Computed values

monoclinic ZrAsO4 in Cm by r²SCAN → powder SHG coefficient 3.77 pm/V, max. d_SHG (all polarizations parallel) 8.27 pm/V, Miller's rule coefficient Δ 0.194 pm/V
LiSr3Be3(BO3)3F4 in R3m by r²SCAN → powder SHG coefficient 0.80 pm/V, max. d_SHG (all polarizations parallel) 1.13 pm/V, Miller's rule coefficient Δ 0.237 pm/V
cubic SnWO4 by r²SCAN → powder SHG coefficient 0.16 pm/V, max. d_SHG (all polarizations parallel) 0.22 pm/V, refractive index n 2.003, Miller's rule coefficient Δ 0.006 pm/V
monoclinic CaAl2SiO6 in Cc by r²SCAN → powder SHG coefficient 0.38 pm/V, max. d_SHG (all polarizations parallel) 0.88 pm/V, Miller's rule coefficient Δ 0.048 pm/V
rhombohedral Mg3Ga2S6 in R3 by r²SCAN → powder SHG coefficient 6.57 pm/V, max. d_SHG (all polarizations parallel) 9.77 pm/V, Miller's rule coefficient Δ 0.171 pm/V
orthorhombic CsCN7 in P2_12_12_1 by r²SCAN → powder SHG coefficient 0.64 pm/V, max. d_SHG (all polarizations parallel) 0.88 pm/V, Miller's rule coefficient Δ 0.170 pm/V
monoclinic ZnBeSe2 in Cm by r²SCAN → powder SHG coefficient 8.86 pm/V, max. d_SHG (all polarizations parallel) 13.5 pm/V, Miller's rule coefficient Δ 0.071 pm/V
BaCa2Y6O12 in P-6 by r²SCAN → powder SHG coefficient 0.16 pm/V, max. d_SHG (all polarizations parallel) 0.23 pm/V, Miller's rule coefficient Δ 0.006 pm/V
15R-ZnS in R3m by r²SCAN → powder SHG coefficient 5.63 pm/V, max. d_SHG (all polarizations parallel) 11.3 pm/V, Miller's rule coefficient Δ 0.066 pm/V
hexagonal LiBH4 in P63mc by r²SCAN → powder SHG coefficient 0.10 pm/V, max. d_SHG (all polarizations parallel) 0.11 pm/V, Miller's rule coefficient Δ 0.039 pm/V
monoclinic SrBiO2(NO3) in Cm by r²SCAN → powder SHG coefficient 2.99 pm/V, max. d_SHG (all polarizations parallel) 4.51 pm/V, Miller's rule coefficient Δ 0.208 pm/V
orthorhombic SrBi2Ta2O9 in Cmc2_1 by r²SCAN → powder SHG coefficient 1.80 pm/V, max. d_SHG (all polarizations parallel) 3.44 pm/V, Miller's rule coefficient Δ 0.041 pm/V
rhombohedral BiZn2SbO6 in R3 by r²SCAN → powder SHG coefficient 4.49 pm/V, max. d_SHG (all polarizations parallel) 9.37 pm/V, Miller's rule coefficient Δ 0.097 pm/V
triclinic BaAlSi5O2N7 in P1 by r²SCAN → powder SHG coefficient 1.90 pm/V, max. d_SHG (all polarizations parallel) 3.11 pm/V, Miller's rule coefficient Δ 0.090 pm/V
orthorhombic CdBeSe2 in Pmn2_1 by r²SCAN → powder SHG coefficient 12.5 pm/V, max. d_SHG (all polarizations parallel) 20.7 pm/V, Miller's rule coefficient Δ 0.092 pm/V
hexagonal Li2BaSiO4 in P6_3cm by r²SCAN → powder SHG coefficient 0.87 pm/V, max. d_SHG (all polarizations parallel) 2.04 pm/V, Miller's rule coefficient Δ 0.123 pm/V
orthorhombic Ba2YGaS5 in Cmc2_1 by r²SCAN → powder SHG coefficient 4.78 pm/V, max. d_SHG (all polarizations parallel) 6.44 pm/V, Miller's rule coefficient Δ 0.069 pm/V
trigonal Se by r²SCAN → powder SHG coefficient 129 pm/V, max. d_SHG (all polarizations parallel) 187 pm/V, Miller's rule coefficient Δ 0.142 pm/V
orthorhombic Ga5As3S3 in Pmm2 by r²SCAN → powder SHG coefficient 32.6 pm/V, max. d_SHG (all polarizations parallel) 46.1 pm/V, Miller's rule coefficient Δ 0.099 pm/V
hexagonal GeI2 in P6_3mc by r²SCAN → powder SHG coefficient 3.27 pm/V, max. d_SHG (all polarizations parallel) 4.81 pm/V, Miller's rule coefficient Δ 0.013 pm/V
tetragonal BaSrMg2F8 in I-4 by r²SCAN → powder SHG coefficient 0.02 pm/V, max. d_SHG (all polarizations parallel) 0.03 pm/V, Miller's rule coefficient Δ 0.017 pm/V
orthorhombic SrCu2GeSe4 in Ama2 by r²SCAN → powder SHG coefficient 30.4 pm/V, max. d_SHG (all polarizations parallel) 60.1 pm/V, Miller's rule coefficient Δ 0.081 pm/V
orthorhombic TlP5 in Pmc2_1 by r²SCAN → powder SHG coefficient 50.1 pm/V, max. d_SHG (all polarizations parallel) 87.0 pm/V, Miller's rule coefficient Δ 0.065 pm/V
trigonal Sr3Ga3Ge2SbO14 in P321 by r²SCAN → powder SHG coefficient 0.83 pm/V, max. d_SHG (all polarizations parallel) 1.20 pm/V, Miller's rule coefficient Δ 0.073 pm/V
orthorhombic GeSe2 in Fdd2 by r²SCAN → powder SHG coefficient 29.5 pm/V, max. d_SHG (all polarizations parallel) 52.4 pm/V, Miller's rule coefficient Δ 0.221 pm/V
orthorhombic LiHSeO3 in P2_12_12_1 by r²SCAN → powder SHG coefficient 0.30 pm/V, max. d_SHG (all polarizations parallel) 0.41 pm/V, Miller's rule coefficient Δ 0.066 pm/V
CaAl2Si2O8 in P21 by r²SCAN → powder SHG coefficient 0.10 pm/V, max. d_SHG (all polarizations parallel) 0.14 pm/V, Miller's rule coefficient Δ 0.029 pm/V
orthorhombic MgCd2S3 in Cmc2_1 by r²SCAN → powder SHG coefficient 4.52 pm/V, max. d_SHG (all polarizations parallel) 8.25 pm/V, Miller's rule coefficient Δ 0.086 pm/V
Cu2ZnTiS4 in I-42m by r²SCAN → powder SHG coefficient 55.6 pm/V, max. d_SHG (all polarizations parallel) 76.0 pm/V, Miller's rule coefficient Δ 0.079 pm/V
hexagonal LiClO4·3H2O in P6_3mc by r²SCAN → powder SHG coefficient 0.28 pm/V, max. d_SHG (all polarizations parallel) 0.34 pm/V, Miller's rule coefficient Δ 0.137 pm/V
BaSe3 in P-421m by r²SCAN → powder SHG coefficient 6.27 pm/V, max. d_SHG (all polarizations parallel) 8.57 pm/V, Miller's rule coefficient Δ 0.026 pm/V
tetragonal SrSnN2 in I-42d by r²SCAN → powder SHG coefficient 8.20 pm/V, max. d_SHG (all polarizations parallel) 11.2 pm/V, Miller's rule coefficient Δ 0.072 pm/V